| crystal | symmetry | method | result |
|---|---|---|---|
| Cs$_3$Gd$_2$Br$_9$ | R$\bar{3}$c, No. 167 | r2SCAN+rVV10 | net moment 0.00 μB/atom |
| SrAsO$_3$ | Cm, No. 8 | r²SCAN | electron mass (at 6° from the normal to the ab plane) 0.80 m_e; electron mass (at 6° from a) 1.7 m_e; electron mass (along b) 4.0 m_e |
| Cs$_4$NaCr$_3$Br$_{12}$ | Im$\bar{3}$m, No. 229 | r²SCAN | mean spins with what they induce (Cr) 3.67 μB |
| C$_8$H$_9$NO$_2$S | P$\bar{1}$, No. 2 | HSE | calculated band gap 4.20 eV |